Simulation summary

Task: estimate the r2SCAN result for BaCu9Si4 (I4/mcm, No. 140).
Answer: formation energy -0.22 eV/atom

Task: estimate the r2SCAN result for Mn3Pt12In (P4/mmm, No. 123).
Answer: formation energy -0.49 eV/atom

Q: What does r²SCAN+rVV10 give for Cu2Ga2Se7Cl8 (C2/c, No. 15)?
A: The formation energy is -0.75 eV/atom.

Q: What does r2SCAN give for VCrMn2 (Fm-3m, No. 225)?
A: The formation energy is -0.15 eV/atom.

Q: What does r²SCAN+rVV10 give for Cr2TiO8 (C2/c, No. 15)?
A: The formation energy is -2.07 eV/atom.

Q: What does r2SCAN give for Rb2Rh(NO3)5·H2O (P-1, No. 2)?
A: The formation energy is -0.74 eV/atom.

Q: What does r2SCAN give for Sr2AgAu (Pmc2_1, No. 26)?
A: The formation energy is -0.56 eV/atom.

Q: What does r2SCAN give for BaIn4Ga2 (Cmmm)?
A: The formation energy is -0.30 eV/atom.